DFT results

HSE06 run on 3C-SiC in F-43m, Y on Si's site, charge +1, 2 unpaired electrons (remark: from a small supercell, whose images affect the defect strongly) finished: Y–C interatomic distance (3 closest C neighbours) = 2.21 Å, spring constant along the Y–C axis for each of the 3 nearest C atoms = 8.7 eV/Å², separation between yttrium and its 4th closest neighboring carbon atom = 2.22 Å, k_stretch(Y–C) for the 4th nearest C = 10.5 eV/Å²